Computed values

When MoTaSe2Te2 (space group P3m1) (+1.6% biaxial strain in the (0001) plane) is calculated with WC, the density of states within about 0.2 eV of the Fermi energy is 0.513 states/eV per atom.

We ran LAK on hcp copper and found that its density of states within about 0.2 eV of the Fermi energy is 0.304 states/eV per atom and its avg. Fermi velocity vF is 10.21 10⁵ m/s.

We ran PBEsol+D3(BJ) on HgGeSb2 (space group R3m) and found that its density of states within about 0.2 eV of the Fermi energy is 0.327 states/eV per atom.

We ran PBE+D3(BJ) on ReMoP2Cl2 (space group P-6m2) (at 2 GPa) and found that its density of states within about 0.2 eV of the Fermi energy is 0.816 states/eV per atom.

When WNbAsP3 (space group Cm) (+1.2% biaxial strain in the (001) plane) is calculated with rev-vdW-DF2, the density of states within about 0.2 eV of the Fermi energy is 0.462 states/eV per atom, the strain energy per atom is 4.001 meV atom⁻¹ and the mean in-plane stress σ∥ (positive = tensile) is 2.935 GPa.

When Nb2TiCN2 (space group P3m1) (+2.4% uniaxial strain along [11-20], other dimensions held) is calculated with r2SCAN meta-GGA, the density of states within about 0.2 eV of the Fermi energy is 0.465 states/eV per atom, the strain energy per atom is 8.481 meV atom⁻¹ and the longitudinal stress in uniaxial tension (+) or compression (−) is 10.94 GPa.

We ran DFT (PBEsol) on Nb2CaPbO6 (space group P4/mmm) and found that its density of states within about 0.2 eV of the Fermi energy is 0.308 states/eV per atom.

When MoZrN2 (space group P-3m1) (+2% biaxial strain in the (11-20) plane) is calculated with r2SCAN+rVV10, the density of states within about 0.2 eV of the Fermi energy is 0.297 states/eV per atom.

We ran r2SCAN+rVV10 on Sn3SiC2 (space group P3m1) (on the lattice of Ge3SiC2) (remark: doubtful) and found that its density of states within about 0.2 eV of the Fermi energy is 0.256 states/eV per atom.

When half-Heusler ZnNiSb (+1.5% uniaxial strain along [111], other dimensions held) is calculated with DFT-LDA, the density of states within about 0.2 eV of the Fermi energy is 0.381 states/eV per atom and the avg. Fermi velocity vF is 8.255 10⁵ m/s.

We ran DFT (PBE) on heazlewoodite (trinickel disulfide) (+3.6% biaxial strain in the (11-20) plane, other dimensions held) and found that its density of states within about 0.2 eV of the Fermi energy is 0.486 states/eV per atom, its strain energy per atom is 26.69 meV atom⁻¹ and its mean in-plane stress σ∥ (positive = tensile) is 8.255 GPa.

We ran DFT (PBE) on Al2RhRu (space group P4/mmm) (+2% uniaxial strain along [110], other dimensions held) and found that its density of states within about 0.2 eV of the Fermi energy is 0.454 states/eV per atom, its avg. Fermi velocity vF is 4.972 10⁵ m/s, its strain energy per atom is 5.716 meV atom⁻¹ and its longitudinal stress in uniaxial tension (+) or compression (−) is 6.584 GPa.